{"compound": "Co (cobalt)", "space_group": "Fm3̄m", "system": "interstitial C paired with interstitial N, 108-site cell, d(C–N) = 3.70 Å, 1 host neighbor in common, CN(C–Co) = 6, CN(N–Co) = 6", "method": "r2SCAN", "atomic magnetic moment of carbon [μ_B]": 0.11, "atomic magnetic moment of nitrogen [μ_B]": 0.02}